* Ti2CN (space group R-3m), Mo substituting for Ti, 25% Mo: LAK D(E) averaged from about 0.4 eV below to about 0.4 eV above E_F 0.332 states/eV per atom
* rocksalt hafnium nitride, (0 0 1) surface plane, 20.4 Å film: RPBE (remark: doubtful: it includes the strain energy of another functional's geometry) γ_surf 1.2 J/m2
* pyrite-type platinum diphosphide (space group Pa-3, No. 205), neutral phosphorus vacancy (V_P), 24-atom cell, Pt-rich: PET-OMat-S (machine-learned potential) defect formation energy 2.1 eV
* FeSi-type chromium monosilicide, (0 0 1) surface plane, 11.4 Å film: DFT-PBE (remark: doubtful) D(E) averaged from about 0.2 eV below to about 0.2 eV above E_F 1.021 states/eV per atom
* ordered AlP0.2As0.4Sb0.4 (space group P1, No. 1), sulfur incorporated on the arsenic sublattice (S_As) (site 1 of 2), 1 in 6: DFT-PBE (remark: doubtful) cell spin magnetic moment 0.143 μ_B, largest local magnetic moment (spin contribution) 0.002 μ_B
* WMoN2 (space group P3m1), S substituting for N (site 3 of 4), 1 in 16: DFT-PBEsol D(E) averaged from about 0.4 eV below to about 0.4 eV above E_F 0.423 states/eV per atom
* anti-rutile dititanium nitride, (0 0 1) surface plane, 7.5 Å film: r2SCAN+rVV10 calculated bandgap 0.0 eV
* ordered Ga0.5Al0.5Sb (space group R3m, No. 160), (11-20) surface plane, 13.2 Å film: HSE06@PBE calculated bandgap 1.2 eV
* α-TiO (space group C2/m), (100) surface, 5.3 Å film: rev-vdW-DF2 calculated bandgap 0.0 eV
* Zr2CSn MAX phase (space group P63/mmc), (11-20) surface, 8.4 Å film: DFT (LDA) E_vac − E_F 3.8 eV
* Nb2SC MAX phase (space group P63/mmc), (11-20) surface, 6.5 Å film: DFT-PBEsol D(E) averaged from about 0.2 eV below to about 0.2 eV above E_F 0.802 states/eV per atom
* HfNCl (space group R-3m): PBE+D3(BJ) volume per atom 17 Å³/atom